First-principles data

NaNdW2O8 (I-4) by HSE06 -> formation energy -2.54 eV per atom